* ordered Sc0.5Ga0.5N (space group R-3m, No. 166): PBEsol lowest zone-centre optic mode frequency (negative when imaginary) 134.7 cm⁻¹, directionally averaged lattice thermal conductivity κ_L at 300 K 10.93 W/m-K, in-plane (⊥ c) lattice thermal conductivity at 300 K 11.74 W/m-K, phonon thermal conductivity along the c-axis at 300 K 9.308 W/m-K, direction-averaged lattice contribution to the thermal conductivity at 300 K with every element isotopically pure 10.99 W/m-K
* ordered In0.8Ga0.2As (space group R3m, No. 160): r2SCAN lowest zone-centre optic mode frequency (negative when imaginary) 33.35 cm⁻¹, directionally averaged lattice thermal conductivity κ_L at 300 K 16.20 W/m-K, in-plane (⊥ c) lattice thermal conductivity at 300 K 16.95 W/m-K, direction-averaged lattice contribution to the thermal conductivity at 300 K with every element isotopically pure 16.25 W/m-K
* L12 NbRh3, -3% biaxial strain parallel to (110): PBEsol lowest zone-centre optic mode frequency (negative when imaginary) 142.1 cm⁻¹
* BeZn3O4 (space group I-42m, No. 121), under 7.5 GPa: PBEsol lowest zone-centre optic mode frequency (negative when imaginary) 132.4 cm⁻¹
* LaCdAsO (space group P4/nmm, No. 129): PBEsol lowest zone-centre optic mode frequency (negative when imaginary) 54.11 cm⁻¹
* Cu2ZnPbSe4 (space group I-4, No. 82): r2SCAN lowest zone-centre optic mode frequency (negative when imaginary) 58.21 cm⁻¹, directionally averaged lattice thermal conductivity κ_L at 300 K 4.944 W/m-K, in-plane (⊥ c) lattice thermal conductivity at 300 K 4.997 W/m-K, phonon thermal conductivity along the c-axis at 300 K 4.836 W/m-K, direction-averaged lattice contribution to the thermal conductivity at 300 K with every element isotopically pure 4.983 W/m-K
* V3In (space group Pm-3n, No. 223), under 6 GPa: SG4 lowest zone-centre optic mode frequency (negative when imaginary) 87.26 cm⁻¹
* Li3SbS4 (space group P-43m, No. 215): optB88-vdW lowest zone-centre optic mode frequency (negative when imaginary) 120.1 cm⁻¹
* Ca2Os2Ge2C (space group C2/m), +3.6% shear strain between [010] and [001]: r2SCAN lowest zone-centre optic mode frequency (negative when imaginary) 104.3 cm⁻¹
* Ba2ScO3F (space group P4/nmm, No. 129): r2SCAN lowest zone-centre optic mode frequency (negative when imaginary) 45.17 cm⁻¹
* Zr2AgSi (space group P4/mmm, No. 123): HISS lowest zone-centre optic mode frequency (negative when imaginary) 92.13 cm⁻¹
* BaCaAu2P2 (space group P-3m1): LDA lowest zone-centre optic mode frequency (negative when imaginary) 65.54 cm⁻¹
* Y2ZrScP2 (space group Immm, No. 71): r2SCAN lowest zone-centre optic mode frequency (negative when imaginary) 124.4 cm⁻¹
* ScPt2Zn3 (space group P6/mmm, No. 191): HSE06 lowest zone-centre optic mode frequency (negative when imaginary) 40.21 cm⁻¹
* NiCuGa (space group Amm2, No. 38): HSE06 lowest zone-centre optic mode frequency (negative when imaginary) 63.08 cm⁻¹
* Ba2CrVSO5 (space group I4mm, No. 107): SevenNet-0 (machine-learned potential) (remark: not the ground state) lowest zone-centre optic mode frequency (negative when imaginary) -140.4 cm⁻¹
* La2MnCoSi6 (space group Amm2, No. 38), -0.75% biaxial strain parallel to (001): PBEsol lowest zone-centre optic mode frequency (negative when imaginary) 108.9 cm⁻¹
* KTaP2 (space group I-42d, No. 122): PBEsol lowest zone-centre optic mode frequency (negative when imaginary) 24.35 cm⁻¹
* Na4CsI5 (space group Immm): r2SCAN lowest zone-centre optic mode frequency (negative when imaginary) -25.15 cm⁻¹
* LaAu4In2 (space group I4/mmm, No. 139): PBEsol lowest zone-centre optic mode frequency (negative when imaginary) 29.76 cm⁻¹, 300 K lattice-scattering resistivity in the basal plane 19.63 μΩ-cm, ρ_ph(300 K) along c 22.86 μΩ-cm, electron-phonon interaction constant lambda 0.365, conduction-electron mean free path at 300 K 9.075 nm
* Nb8V (space group I4/mmm, No. 139): GFN1-xTB (tight binding) lowest zone-centre optic mode frequency (negative when imaginary) 70.73 cm⁻¹
* Mg2ScAg (space group F-43m, No. 216): HSE06 lowest zone-centre optic mode frequency (negative when imaginary) 115.2 cm⁻¹
* CaPtP (space group P63/mmc): PBEsol lowest zone-centre optic mode frequency (negative when imaginary) 58.24 cm⁻¹, 300 K lattice-scattering resistivity in the basal plane 19.04 μΩ-cm, ρ_ph(300 K) along c 180.4 μΩ-cm, electron-phonon interaction constant lambda 0.618, conduction-electron mean free path at 300 K 5.072 nm
* HfZr2GeC4 (space group P3m1): r2SCAN lowest zone-centre optic mode frequency (negative when imaginary) 57.64 cm⁻¹, directionally averaged lattice thermal conductivity κ_L at 300 K 39.55 W/m-K, in-plane (⊥ c) lattice thermal conductivity at 300 K 49.71 W/m-K, phonon thermal conductivity along the c-axis at 300 K 19.21 W/m-K, direction-averaged lattice contribution to the thermal conductivity at 300 K with every element isotopically pure 45.71 W/m-K